## TiCu4ZnAl2 in P4/mmm
r2SCAN+SOC results
formation energy: -0.23 eV per atom

## GaB3N4 in Pm
PET-MAD-S 1.6 (machine-learned potential) results
formation energy: -0.87 eV per atom

## Sr2Fe3O5 in Cmmm
GGA-PBEsol results
remark: doubtful
formation energy: -1.77 eV per atom

## Li3GdAs2 in P-3m1
r²SCAN results
formation energy: -1.15 eV per atom

## Ru4PtNi in Cmmm
LDA results
remark: doubtful: it includes the strain energy of another functional's geometry
formation energy: 0.05 eV per atom

## Rb3TaSe2Po2 in Fmm2
r²SCAN results
formation energy: -1.04 eV per atom

## SnSiC2 in Cm
GGA-PBEsol results
formation energy: 0.60 eV per atom

## CoPtH6 in R-3
mBEEF results
formation energy: 0.17 eV per atom

## Zr3C2N in I4/mmm
GGA-PBEsol results
formation energy: -1.31 eV per atom

## CsScTe2 in P63/mmc
GGA-PBEsol results
formation energy: -1.24 eV per atom

## NbGe2 in Fddd
rev-vdW-DF2 results
formation energy: -0.34 eV per atom
experiment: NbGe2 (hexagonal, P6222): formation enthalpy = -87.1 kJ/mol (298 K, derived from disproportionation temperature and thermodynamic data)

## MgZr3As in Pm-3m
HSE results
formation energy: -0.15 eV per atom

## Cs2AlVTe4 in C2
LDA results
remark: doubtful: it includes the strain energy of another functional's geometry
formation energy: -0.59 eV per atom

## Ti6NbMoGe4 in C2/m
r2SCAN+SOC results
remark: doubtful: it includes the strain energy of another functional's geometry
formation energy: -0.54 eV per atom

## Cs2RbTlPd2S4 in Cm
MACE-MPA-0 (machine-learned potential) results
formation energy: -0.75 eV per atom

## TiNbIr6 in P4/mmm
HSE results
formation energy: -0.84 eV per atom